{"formula": "Ir(111) with 8.8 F per nm² on its terrace", "case": "etch step *IrF5 + *F → IrF6(g) (the Ir is an adatom, and takes F from the terrace), 1.02 nm² cell", "xc": "r2SCAN+rVV10", "remark": "not checked against measurements", "reaction energy to the adsorbed product in its most stable configuration found [eV]": 0.65}
{"formula": "CHCHC(CC)CC* → CCHC(CC)CC* + H* on Al/Ru-terminated RuAl(110)", "xc": "r2SCAN+rVV10//rev-vdW-DF2", "remark": "not checked against measurements; the slab's lower magnetic state isn't used", "ΔE of reaction with adsorbates at infinite separation [eV]": -0.34}
{"formula": "the reaction Mo(NH)I3* → MoNI3* + H* on Mo/N-terminated β-Mo2N(001)", "xc": "rev-vdW-DF2", "remark": "this method puts whole depositions too far uphill; the program warned about an electronic state", "ΔE of reaction with adsorbates at infinite separation [eV]": -0.24}
{"formula": "Ru(10-10) whose terrace holds 4.4 F atoms per nm²", "case": "etch step *RuF4 + *F → RuF5(g) (the Ru is an adatom, and takes F from the terrace), in-plane supercell area: 0.92 nm2", "xc": "RPBE//r2SCAN+rVV10", "remark": "not checked against measurements; its electronic state is in doubt; other bonds change too; r2SCAN+rVV10's magnetism here may be an artefact", "ΔE_r for forming the adsorbed products, before they desorb [eV]": 0.18}
{"formula": "amorphous Ta3N5", "case": "reaction Ta-N + NH3 → Ta-NH2 + H-N of one molecule with one Ta-N bond, lowest found in a search over such bonds", "xc": "r2SCAN on r2SCAN+rVV10 geometries", "remark": "the same calculation in r2SCAN+rVV10 missed its lab check on reaction energies; a learned potential made the glass; the search is unsure in glasses with a metal; the attacked bond doesn't fully break", "Δ_rE relative to the infinitely separated molecule and glass, negative if exoergic [eV]": -0.29}
{"formula": "the reaction WO(C2H5)Cl3* → WO(C2H4)Cl3* + H* on W(110)", "xc": "RPBE//rev-vdW-DF2", "remark": "this method puts whole depositions too far uphill", "ΔE of reaction with adsorbates at infinite separation [eV]": -0.70}
{"formula": "dissociation of adsorbed SiHBr3 into adsorbed SiHBr2 and Br on Si/Ti-terminated C54 TiSi2(131) (a < b < c setting)", "xc": "optB88-vdW//rev-vdW-DF2", "remark": "not checked against measurements", "ΔE of reaction with adsorbates at infinite separation [eV]": -2.32}
{"formula": "CH3C(C)NH* dissociation into CH3CNH* and C* on Pt(111)", "xc": "rev-vdW-DF2", "remark": "not checked against measurements", "ΔE of reaction with adsorbates at infinite separation [eV]": -0.14}
{"formula": "otherwise uncovered (10-10) surface of InN", "case": "reaction SiH3* + H* → SiH2* + H2(g) (elimination from an adsorbed fragment; the group's H leaves with the other site's H) at two bonded surface atoms (In-H and N-SiH3), 1.61 nm² simulation cell", "xc": "RPBE//r2SCAN+rVV10", "remark": "not checked against measurements", "energy change of reaction, final state = separated products [eV]": 1.73, "reaction energy, final state = products on the surface before desorption [eV]": 1.73, "desorption energy E_des (gaseous product) [eV]": 0.00}
{"formula": "non-crystalline La2Hf2O7", "case": "reaction Hf-O + HF → Hf-F + H-O of one molecule with one Hf-O bond, lowest value found among bonds of this type", "xc": "PBE0-D3(BJ) on r2SCAN+rVV10 geometries", "remark": "the same calculation in r2SCAN+rVV10 missed its lab check on reaction energies; a learned potential made the glass; the search is unsure in glasses with a metal; may be too high, as the bonds picked for it gave no value; the attacked bond doesn't fully break", "Δ_rE relative to the infinitely separated molecule and glass, negative if exoergic [eV]": -1.53}
{"formula": "low quartz SiO2(10-10) with 7.6 vicinal silanols per square nanometre", "case": "etch step (*O)Si(OH)3 + H2O(g) + H2O(g) → *OH + H2O(g) + Si(OH)4(g) (H2O breaking the last Si-O back bond, with a second H2O as the proton's relay; once the site has reacted with 2 H2O), lateral cell size: 1.31 nm²", "xc": "RPBE//r2SCAN+rVV10", "remark": "not checked against measurements; other bonds change too", "ΣE(isolated products) − ΣE(isolated reactants) [eV]": 0.07, "reaction energy from separated reactants to adsorbed products [eV]": -0.34}
{"formula": "reaction ScCp2* → Sc(cyclo[CCHCHCHCH])(Cp)* + H* on Sc/Si-terminated ScSi(010) (axes c < a < b)", "xc": "RPBE//rev-vdW-DF2", "remark": "this method puts whole depositions too far uphill", "ΔE of reaction with adsorbates at infinite separation [eV]": -0.19}
{"formula": "reaction cyclo[C(CH3)CH2CH2CHCH]* → MeCpH* + H* on Hf/N-terminated HfN(100)", "case": "MeCpH: 1-methylcyclopentadiene", "xc": "rev-vdW-DF2", "remark": "not checked against measurements", "ΔE of reaction with adsorbates at infinite separation [eV]": 0.06}
{"formula": "Si(100)-(2×1), with one H on each dimer atom", "case": "etch step H(g) → H (on the site's neighbour Si), with the surface's Si-Si parted (the first reaction of H• near the Sn-Si back bond of (*Si)2(*SiH)SnH; Sn in place of the reacting Si atom), 1.18 nm² cell", "xc": "r2SCAN+rVV10", "remark": "not checked against measurements", "ΔE (separated reactants → product) [eV]": -1.02}
{"formula": "hydroxylated bixbyite In2O3(111) with 3.4 bridging OH/nm²", "case": "reaction OH* + HCOOH → O2CH* + H2O (surface group's replacement), 1.78 nm² simulation cell", "xc": "rev-vdW-DF2//r2SCAN+rVV10", "remark": "not checked against measurements", "overall reaction energy at the best site found, separated reactants to separated products [eV]": -0.78}
{"formula": "Al(dmap)(CH3)2* → Al(CH3)2* + dmap* on the Al-terminated NiAl(100) surface", "case": "dmap: 1-dimethylamino-2-propoxide", "xc": "r2SCAN+rVV10//rev-vdW-DF2", "remark": "this method puts whole depositions too far uphill", "ΔE of reaction with adsorbates at infinite separation [eV]": -0.10}
{"formula": "reaction hfac* → CHC(CF3)O* + CF3CO* on Rh(100)", "case": "hfac: hexafluoroacetylacetonate", "xc": "optB88-vdW//rev-vdW-DF2", "remark": "not checked against measurements", "ΔE of reaction with adsorbates at infinite separation [eV]": -0.46}
{"formula": "HfSi(210) surface reaction CH3F* → CH3* + F* (Si-terminated slab, cell edges b < c < a)", "xc": "RPBE//rev-vdW-DF2", "remark": "not checked against measurements", "ΔE of reaction with adsorbates at infinite separation [eV]": -1.58}
{"formula": "CH2N* → HCN* + H* step on the (001) face of Al/Cu-terminated η2-CuAl, indexed with b < c < a", "xc": "r2SCAN+rVV10//rev-vdW-DF2", "remark": "not checked against measurements", "ΔE of reaction with adsorbates at infinite separation [eV]": 0.72}
{"formula": "N2H4(ads) → 2 NH2(ads) on Mo(321) with 10.8 preadsorbed F atoms per nm²", "case": "periodic surface cell of 1.11 square nanometres", "xc": "RPBE//rev-vdW-DF2", "remark": "not checked against measurements; the layer rearranges into a higher form than its reference, and a lower one may exist", "ΔE of reaction with adsorbates at infinite separation [eV]": -1.78}
{"formula": "clean amorphous InGaZnO4 surface", "case": "etch step (*Br)(*O)2ZnBr → the surface without it + ZnBr2(g) (ZnBr2 leaving; once the site has reacted with 2 HBr), at the Zn that starts bonded to O at 1.92, O at 2.03, Br at 2.33 and Br at 2.63 Å, whose 1.92 Å bond breaks, whose 2.03 Å bond breaks, 1.16 nm² cell", "xc": "RPBE//r2SCAN+rVV10", "remark": "not checked against measurements; one patch of a glass that a learned potential made; other bonds change too", "ΔE for the reaction giving separated products [eV]": 0.37, "desorption energy E_des of the volatile product [eV]": 0.47}
{"formula": "the reaction Al(CH3)I* → Al(CH3)* + I* on Al-terminated D023-ZrAl3(110)", "xc": "r2SCAN+rVV10//rev-vdW-DF2", "remark": "this method puts whole depositions too far uphill", "ΔE of reaction with adsorbates at infinite separation [eV]": -0.29}
{"formula": "the reaction TiO(CH3CH(CH3)O)3* → TiO(CH3CH(CH3)O)2* + CH3CH(CH3)O* on N/Ti-terminated TiN(100)", "xc": "r2SCAN+rVV10//rev-vdW-DF2", "remark": "this method puts whole depositions too far uphill", "ΔE of reaction with adsorbates at infinite separation [eV]": 1.03}
{"formula": "CH3C(CH3)NCCH3* → CH3C(CH3)N* + CH3C* on Al-terminated Ni2Al3(10-11)", "xc": "r2SCAN+rVV10//rev-vdW-DF2", "remark": "not checked against measurements", "ΔE of reaction with adsorbates at infinite separation [eV]": -1.76}
{"formula": "SiHOC(CH3)(CHC(CH3)(O))(a) → SiOC(CH3)(CHC(CH3)(O))(a) + H(a) on CoSi2 (110) with Co/Si termination", "xc": "RPBE//rev-vdW-DF2", "remark": "not checked against measurements", "ΔE of reaction with adsorbates at infinite separation [eV]": -0.10}
{"formula": "otherwise H-terminated Ge(111)", "case": "reaction I* + H* → HI(g) (recombinative desorption) at two neighbouring top atoms (Ge-I and Sn-H), 1.25 nm² simulation cell", "xc": "RPBE//r2SCAN+rVV10", "remark": "not checked against measurements", "energy change of reaction, final state = separated products [eV]": 1.43}
{"formula": "non-crystalline Al3O3N", "case": "reaction Al-O + HBr → Al-Br + H-O of one molecule with one Al-O bond, local geometry of one site picked for a low-energy final state: 1.93 Å bond from the attacked Al (5 O ligands) to the leaving O (bound to 3 Al, angles to the bond 113° and 124°)", "xc": "r2SCAN on r2SCAN+rVV10 geometries", "remark": "the same calculation in r2SCAN+rVV10 missed its lab check on reaction energies; a learned potential made the glass; other bonds change too; the search is unsure in glasses with a metal; the molecule falls apart with no barrier", "Δ_rE relative to the infinitely separated molecule and glass, negative if exoergic [eV]": 1.17}
{"formula": "step CH3NH2* → CH3* + NH2* on the θ phase of CuAl2, (101) facet, Al/Cu-terminated", "xc": "r2SCAN+rVV10//rev-vdW-DF2", "remark": "not checked against measurements", "ΔE of reaction with adsorbates at infinite separation [eV]": -0.88}
{"formula": "5-coordinate surface site on α-AlF3(01-12)", "case": "ligand transfer F* + SiCl3(CH3) → Cl* + SiFCl2(CH3), which hands Cl to a top Al atom (originally bonded to 5 F), in-plane supercell area: 1.92 nm2", "xc": "RPBE//r2SCAN+rVV10", "remark": "not checked against measurements; the ligand ends on another atom", "energy change of reaction, separated reactants to products after desorption [eV]": -0.03, "desorption energy of the product molecule [eV]": -0.83}
{"formula": "borophosphosilicate glass (BPSG) with 3 B and 2 P atoms per 14 Si atoms (Si28B6P4O75 cell)", "case": "reaction P=O + H2 → P(H)-OH of one molecule with one P=O bond, 3-bond average, typical sites", "xc": "r2SCAN+rVV10", "remark": "this method missed its lab check on reaction energies; the glass is a bond-switching model", "Δ_rE relative to the infinitely separated molecule and glass, negative if exoergic [eV]": 0.67}
{"formula": "reaction Si(CH3)2(OCH(CH2N(CH3)2)(CH3))* → dmap* + Si(CH3)2* on Ni(111)", "case": "dmap: 1-dimethylamino-2-propoxide", "xc": "rev-vdW-DF2", "remark": "not checked against measurements", "ΔE of reaction with adsorbates at infinite separation [eV]": 0.14}
{"formula": "bare Ge(111), with adatoms and rest atoms (2×2)", "case": "etch step ClF3(g) → ClF (near the surface, with no covalent bond to it) + 2 F (each on 1 Ge) (ClF3 breaking its Cl-F bond), 1.66 nm² cell", "xc": "r2SCAN+rVV10", "remark": "not checked against measurements", "ΔE (separated reactants → product) [eV]": -5.75}